Calculated properties

Crystal, System, Method, Remark, ⁷¹Ga C_Q [MHz], Asymmetry parameter η of the electric field gradient tensor
amorphous InGaZnO4 generated with a cooling rate of 270 K/ps, "Ga atom (neighbours O at 1.82, 1.87 and 1.91 Å; H at 1.55 Å; nearest metal Ga at 3.12 Å; 1.55 Å from the defect) at an O vacancy holding one H (charge -1; as H on metal; the missing O was bonded to 1 In, 1 Ga and 2 Zn; nearest metals Ga at 1.9 Å, Zn at 2.4 Å, Zn at 2.5 Å, In at 2.9 Å and Ga at 3.4 Å)", LAK on r2SCAN geometries, "such values missed their lab check; a learned potential made the glass; it may ionize in a larger cell; metals trap two of the electrons, and in HSE06 such forms are almost never as stable as charge +1; the sign means little, as η is near 1", -24.0, 0.99